Calculated properties

## a-MoO3 with 4.1 OH/nm² (Mo native oxide model), reaction MoCl5 → MoCl4* + Cl* at a full inhibitor layer of (dimethylamino)trimethylsilane (bound by SiMe3(NMe2) + H* → SiC3H9* + C2H7N; 2.7 per nm²), A = 1.46 nm², P = 10 Pa
transition-state theory on rev-vdW-DF2//r²SCAN+rVV10 results
remark: not checked against measurements; a product has no bond to the surface, and might desorb; an electron may have moved between the precursor and the surface; from a constrained structure, not a true saddle; its electronic state is in doubt; may be too low, as electrons probably enter the slab's coarsely sampled conduction band; one patch of a glass that a learned potential made; the product can fall back, so it assumes a further step that takes 1 s; with estimated vibrations
log10 of the site-normalized net reaction rate in s⁻¹ at 250 °C, with competing channels neglected: -6.8
log10 of the site-normalized net reaction rate in s⁻¹ at 400 °C, with competing channels neglected: -8.3
log10 of the site-normalized net reaction rate in s⁻¹ at 550 °C, with competing channels neglected: -9.2

## wurtzite CoO(0001) with 5.7 bridging OH per nm² (a model of cobalt's native oxide), reaction O-H* + Ru(tmm)(CO)3 → O-Ru(CO)3(tmm·H)* (Ru(tmm)(CO)3 = tricarbonyl(trimethylenemethane)ruthenium) at a full inhibitor layer of (dimethylamino)trimethylsilane (bound by SiMe3(NMe2) + H* → SiC3H9* + C2H7N; 2.8 per nm²), 1.40 nm² cell, gas at 10 Pa
transition-state theory on rev-vdW-DF2//r²SCAN+rVV10 results
remark: not checked against measurements; from a constrained structure, not a true saddle; the final products' energy is unknown; this method nearly closes the oxide's gap; with estimated vibrations
log10 of the site-normalized net reaction rate in s⁻¹ at 150 °C, with competing channels neglected: -55.1
log10 of the site-normalized net reaction rate in s⁻¹ at 250 °C, with competing channels neglected: -44.7
log10 of the site-normalized net reaction rate in s⁻¹ at 350 °C, with competing channels neglected: -37.6

## TiN(111) ending in a complete oxygen layer at the would-be nitrogen sites, with every third O atom bonded to H, reaction O-H* + Ru(PhEt)(Et-chd) → O-Ru(PhEt)(Et-chd·H)* (Ru(PhEt)(Et-chd) = (1-ethyl-1,4-cyclohexadiene)(ethylbenzene)ruthenium), A = 0.93 nm², P = 10 Pa
transition-state theory on rev-vdW-DF2//r²SCAN+rVV10 results
remark: this method missed its lab check on sticking probabilities; a higher saddle may lie on the way; crowded by its periodic images; the product can fall back, so it assumes a further step that takes 1 s; with estimated vibrations
log10 of the site-normalized net reaction rate in s⁻¹ at 150 °C, with competing channels neglected: -15.0
log10 of the site-normalized net reaction rate in s⁻¹ at 250 °C, with competing channels neglected: -15.4
log10 of the site-normalized net reaction rate in s⁻¹ at 350 °C, with competing channels neglected: -15.7
log10 of the site-normalized net reaction rate in s⁻¹ at 450 °C, with competing channels neglected: -15.9

## bare copper(111), reaction [C6H12BO2]* + HfCl4 → Cl* + [C6H12BO2]HfCl3* at a full inhibitor layer of pinacolborane (bound by HBpin → BC6H12O2* + ½ H2; 2.7 per nm²), A = 1.48 nm², P = 10 Pa
transition-state theory on r²SCAN+rVV10 results
remark: not checked against measurements; from a constrained structure, not a true saddle; the product can fall back, so it assumes a further step that takes 1 s; the top may be a constrained point on the way into the layer; with estimated vibrations
log10 of the site-normalized net reaction rate in s⁻¹ at 150 °C, with competing channels neglected: -14.5
log10 of the site-normalized net reaction rate in s⁻¹ at 250 °C, with competing channels neglected: -12.9
log10 of the site-normalized net reaction rate in s⁻¹ at 350 °C, with competing channels neglected: -12.9

## bare W(110), reaction Ru(EtCp)2 → C14H17Ru* + H* (by C-H scission; Ru(EtCp)2 = bis(ethylcyclopentadienyl)ruthenium) at a full inhibitor layer of butanethiol (bound by BuSH → C4H9S* + ½ H2; 6.1 per nm²), less one molecule per cell,, 1.48 nm² cell, gas at 10 Pa
transition-state theory on optB88-vdW//r²SCAN+rVV10 results
remark: not checked against measurements; an unconfirmed saddle; assumes that the H is carried off; the reference layer relaxed to a lower form; with estimated vibrations
log10 of the site-normalized net reaction rate in s⁻¹ at 150 °C, with competing channels neglected: -7.9
log10 of the site-normalized net reaction rate in s⁻¹ at 250 °C, with competing channels neglected: -6.8
log10 of the site-normalized net reaction rate in s⁻¹ at 350 °C, with competing channels neglected: -5.9

## bare platinum(111), reaction [C2H3O2]* + Hf(NMe2)4 → NMe2* + [C2H3O2]Hf(NMe2)3* (Hf(NMe2)4 = tetrakis(dimethylamido)hafnium) at a full inhibitor layer of acetic acid (bound by AcOH → C2H3O2* + ½ H2; 7.2 per nm²), A = 1.67 nm², P = 10 Pa
transition-state theory on rev-vdW-DF2//r²SCAN+rVV10 results
remark: not checked against measurements; a structure isn't fully relaxed; from a constrained structure, not a true saddle; the final products' energy is unknown; with estimated vibrations
log10 of the site-normalized net reaction rate in s⁻¹ at 150 °C, with competing channels neglected: -43.8
log10 of the site-normalized net reaction rate in s⁻¹ at 250 °C, with competing channels neglected: -36.6
log10 of the site-normalized net reaction rate in s⁻¹ at 350 °C, with competing channels neglected: -31.7

## amorphous TiO2 with 4.1 OH/nm² after ruthenocene reacts as O-H* + RuCp2 → O-Ru(C5H5)* + CpH, reaction Ru(C5H5)* + H2 → RuH(C5H5)* + H* (with that H on an atom that held the fragment), A = 1.46 nm², P = 10 Pa
transition-state theory on optB88-vdW//r²SCAN+rVV10 results
remark: not checked against measurements; a lower path may exist; includes a rearrangement of the surface; one patch of a glass that a learned potential made; the path runs on past a lower product; the product can fall back, so it assumes a further step that takes 1 s
log10 of the site-normalized net reaction rate in s⁻¹ at 150 °C, with competing channels neglected: -15.9
log10 of the site-normalized net reaction rate in s⁻¹ at 250 °C, with competing channels neglected: -15.0
log10 of the site-normalized net reaction rate in s⁻¹ at 350 °C, with competing channels neglected: -14.3
log10 of the site-normalized net reaction rate in s⁻¹ at 450 °C, with competing channels neglected: -13.9

## NH2-terminated α-cristobalite SiO2(101) (4.9 NH2/nm²), reaction Ru(tmm)(CO)3 → Ru(tmm)(CO)2* + CO (Ru(tmm)(CO)3 = tricarbonyl(trimethylenemethane)ruthenium), A = 1.63 nm², P = 10 Pa
transition-state theory on optB88-vdW//r²SCAN+rVV10 results
remark: r2SCAN+rVV10 missed its lab check on sticking probabilities; a lower path may exist; the slab has a lower form; the surface is metastable, as it has a lower form
log10 of the site-normalized net reaction rate in s⁻¹ at 150 °C, with competing channels neglected: -10.2
log10 of the site-normalized net reaction rate in s⁻¹ at 250 °C, with competing channels neglected: -8.3
log10 of the site-normalized net reaction rate in s⁻¹ at 350 °C, with competing channels neglected: -6.9
log10 of the site-normalized net reaction rate in s⁻¹ at 450 °C, with competing channels neglected: -5.9